Computed values

Crystal & Case & Method & Remark & Initial-state O 1s binding-energy shift (relative to its element's mean in the defect-free film) [eV] & Initial-state O 1s binding-energy shift (relative to the same atom without the defect) [eV] \\
\hline
amorphous-phase InGaZnO$_4$ & O atom (bonded to 3 In; 3.41 Å from the defect) at interstitial H (charge -1; as H on metal; nearest metals Ga at 1.8 Å, In at 2.0 Å, Zn at 2.3 Å, Ga at 2.9 Å and In at 3.2 Å) & r²SCAN & not checked against measurements; a learned potential made the glass; usually not the lowest form at this charge; includes a lasting rearrangement of the glass; without the cell's charged background, about 0.2 eV higher per unit of positive charge; with the core hole its sign may differ & -0.81 & 0.07 \\